Calculated properties

DFT-r2SCAN predicts that Al1 Co2 In1 Mn2 Ni2 (P-4m2) has a magnetic moment per atom of 1.27 Bohr magnetons per atom.